Simulation summary

| Formula | Symmetry | System | Theory | Result |
|---|---|---|---|---|
| Ce3CoSn | Pm-3m | - | PET-OMat-S (machine-learned potential) | G_VRH 18.27 GPa; VRH Young's modulus 49.49 GPa; elastic constant C11 72.22 GPa; elastic constant C12 49.08 GPa; elastic constant C44 24.81 GPa; Poisson's ratio (Hill) 0.355 |
| cubic Pt3V | Pm-3m | ε = +2% along [111], all other strain components zero | r2SCAN | calculated bandgap 0.00 eV |